Simulation summary

We ran r2SCAN+rVV10 on Ba5 Sb3 (#193) (remark: the magnetic order is undecided) and found that its largest atomic magnetic moment is 0.06 Bohr magnetons and its magnetization is 0.03 T. When Li1 O3 W1 (#14) (against: TiO2) is calculated with G0W0 from r2SCAN, the calculated Eg^QP (G₀W₀) is 2.04 eV. When Hg3 Pb1 S4 (#121) is calculated with r²SCAN, the volume is 28.1 Å3/atom. When Be3 Cd1 Hg1 Se5 (#4) is calculated with DD-r2SCANH with spin-orbit coupling, the bandgap difference (lowest direct − fundamental, DD-r2SCANH) is 0.00 eV. When La17Cu6CmO36 (#12) is calculated with r2SCAN+U, the crystallographic density Dx is 6.66 g cm⁻³ and the formation energy with respect to competing phases is 15 meV/atom. We ran r²SCAN on Au1 Ta2 W1 (#67) and found that its volume is 17.2 Å3/atom. We ran r²SCAN on Na2 S9 Sc6 (#162) and found that its ΔEf is -2.08 eV atom⁻¹. When NaSiO(OH)3 (P213) is calculated with r2SCAN+rVV10, the crystallographic density Dx is 2.10 g cm⁻³, the formation energy with respect to competing phases is 51 meV/atom and the cohesive energy Ec is 4.58 eV atom⁻¹.